DFT results

SrMo3W3S8 [P1] was studied in MACE-MPA-0 (machine-learned potential), where its ΔH_mix relative to SrMo6S8 (R-3) and SrW6S8 (R-3) equals -15.61 meV/atom.